{"formula": "bare W(110)", "case": "bis(ethylbenzene)molybdenum adsorbed on a full inhibitor layer of trimethoxy(propyl)silane (bound by Si(nPr)(OMe)3 → SiC5H13O2* + CH2O* + ½ H2; 2.0 per nm²), less one molecule per cell,, 1.48 nm² cell", "xc": "transition-state theory on rev-vdW-DF2//r2SCAN+rVV10", "remark": "not checked against measurements; the reference layer relaxed to a lower form; with estimated vibrations", "molecular desorption activation energy from the local Arrhenius slope at 250 °C [eV]": 1.45, "log10 of the rate coefficient for molecular desorption in s⁻¹ at 150 °C": 2.6, "log10 of the rate coefficient for molecular desorption in s⁻¹ at 250 °C": 5.9, "log10 of the rate coefficient for molecular desorption in s⁻¹ at 350 °C": 8.1}
{"formula": "wz-AlN with a cation-site Lu concentration of 8.33%", "case": "cell and ions relaxed to zero stress, single Al44Lu4N48 SQS cell", "xc": "GGA-PBEsol", "remark": "not checked against measurements", "a-axis lattice parameter [angstrom]": 3.165, "c lattice parameter [angstrom]": 5.016}
{"formula": "Si(100)-(2×1)-H phase with all dimers doubly occupied as H–Si–Si–H", "case": "loss peak (mostly the Si-H stretch of SiH bonded to three Si) in the infrared difference spectrum (after less before, reacting groups only, field normal to the surface, 20 cm-1 line width) of the step Si-H* + AlMe3 → Si-AlMe2* + CH4, cell area 1.2 nm²", "xc": "r2SCAN+rVV10", "remark": "the product may have lower forms", "harmonic frequency ω [cm⁻¹]": 2156}
{"formula": "amorphous HfO2 surface at a coverage of 6.7 OH per nm²", "case": "N atom (bonded to H, N and C; donating an H bond to O) of intact adsorbed benzotriazole, adsorbed at an areal density of 0.84/nm²", "xc": "r2SCAN on r2SCAN+rVV10 geometries", "remark": "one small patch, and a learned potential made the glass", "Bader charge on N in the ground state [e]": -0.86, "Bader charge of N with the core hole (hole charge included) [e]": -0.95, "ΔN_Bader of the adsorbate (core-hole state minus ground state, overestimates charge transfer)": 0.17}
{"formula": "clean Rh(111)", "xc": "r2SCAN on r2SCAN+rVV10 geometries", "vacuum work function [eV]": 5.14}
{"formula": "antipolar orthorhombic (Pbca) ZrO2 with Li on 6.25% of the cation sites and compensating vacancies on 4.69% of the O sites", "case": "stress-free, one quasi-random Zr30Li2O61 cell", "xc": "r2SCAN+rVV10", "ECN of Li": 4.3, "average bond length of Li [angstrom]": 2.070, "ECN of Zr": 6.5, "average bond length of Zr [angstrom]": 2.137, "ECN of O": 3.4, "average bond length of O [angstrom]": 2.135}
{"formula": "five-coordinate site of α-AlF3(01-12)", "case": "reaction Al* + pyridine(g) → Al(py)* (py = pyridine) at a top Al atom (originally bonded to 5 F), 1.92 nm² surface cell", "xc": "rev-vdW-DF2//r2SCAN+rVV10", "remark": "not checked against measurements", "reaction energy of ligand uptake [eV]": -2.01}
{"formula": "an isolated pair of neutral Mo atoms", "case": "lowest electronic state found, spin-unrestricted", "xc": "scalar-relativistic r2SCAN", "remark": "spin-contaminated, so the true ground state's may differ", "net number of unpaired spins at a separation of 1.5 Å": 0.00, "net number of unpaired spins at a separation of 1.6 Å": 0.00, "net number of unpaired spins at a separation of 1.8 Å": 0.00, "net number of unpaired spins at a separation of 2 Å": 0.00}
{"formula": "gaseous SiF3(OtBu)", "xc": "PBE0-D3(BJ)", "dipole moment [D]": 3.11, "HOMO level [eV]": -9.03, "calculated E_LUMO − E_HOMO [eV]": 8.68, "ZPE [kJ/mol]": 358.1, "S⦵(298 K) [J/(mol K)]": 425, "harmonic wavenumber of the strongest infrared band [cm⁻¹]": 1140}
{"formula": "bare Ru(0001)", "case": "reaction Hf(NMe2)4 → C8H23HfN4* + H* (by C-H scission; Hf(NMe2)4 = tetrakis(dimethylamido)hafnium) at a full inhibitor layer of CF3COOH (bound by CF3COOH → C2O2F3* + ½ H2; 6.3 per nm²), 1.57 nm² cell, gas at 10 Pa", "xc": "transition-state theory on optB88-vdW//r2SCAN+rVV10", "remark": "not checked against measurements; a higher saddle may lie on the way; other bonds change too; the adsorbed precursor is ionized, so this holds only at about one per cell; the inhibitors move aside, over an unknown barrier; with estimated vibrations", "Arrhenius activation energy of the surface reaction starting from the adsorbed state at 250 °C [eV]": 3.33, "log10(k/s⁻¹) from the adsorbed state at 250 °C": -23.5}
{"formula": "formation of Zn(C2H4)(C2H5) and H2 from Zn(C2H5)2 and a free H atom via gas-phase abstraction", "xc": "PW6B95-D3(BJ)//ωB97X-D3(BJ)", "remark": "the same calculation in ωB97M-V missed its lab check on activation energies", "activation enthalpy ΔH‡ at 298 K for the doublet pathway from isolated reactants [kJ/mol]": 14.3}
{"formula": "Sc in place of Al paired with O in place of N at the 180° domain wall on (10-10) in wurtzite AlN", "case": "the zigzag inversion boundary IDB*, charge +1, defect at (0.333, 0.667, 0) and (-0.333, 0.333, 0) of the non-polar parent's cell, one defect per 185 Å² of wall", "xc": "PBEsol on r2SCAN+rVV10 geometries", "remark": "not checked against measurements; uncorrected for its images' field, which can attract the wall", "energy of attraction between the defect and the domain wall (negative if they repel) [eV]": 0.226, "abs(E_domain 1 − E_domain 2) of the defect [eV]": 0.000}